First-principles data

We ran r²SCAN on the (2-10) surface of Na8SrZnW2N8 [P1] (remark: may be polar) and found that its E_surf is 0.51 J m-2.
When the (211) surface of L12 Pt3Ga [Pm-3m] is calculated with r²SCAN, the E_surf is 1.80 J m-2.
When the (0001) surface of Ti3B5O [P-3m1] is calculated with r²SCAN, the E_surf is 0.04 J m-2.
We ran r²SCAN on the (001) surface of MnGa2 [P-1] and found that its E_surf is 0.89 J m-2.
We ran r2SCAN+rVV10 on the (11-20) surface of Cs3Bi5O9 [P31m] and found that its E_surf is 0.26 J m-2.
When the (015) surface of TiW3 [Immm] is calculated with r²SCAN, the E_surf is 3.42 J m-2.
We ran r2SCAN+rVV10 on the (13-1) surface of Mo3Ga3Ge2As [C2] and found that its E_surf is 1.85 J m-2.
We ran r²SCAN on the (150) surface of Cu4BeSi2S7 [Cc] (remark: may be polar) and found that its E_surf is 0.54 J m-2.
We ran r2SCAN+rVV10 on the (001) surface of PtTe5 [P2/m] (alternative slab cut) and found that its E_surf is 0.50 J m-2.
When the (11-1) surface of Cd14SnTe16 [Cm] is calculated with r2SCAN+rVV10 (remark: may be polar), the E_surf is 0.39 J m-2.
When the (11-20) surface of Ti2CuAl3 [R-3m] is calculated with r²SCAN, the E_surf is 1.89 J m-2.
We ran DFT-LDA on the (111) surface of Sr4PtBO3N [P4/nmm] and found that its E_surf is 0.77 J m-2.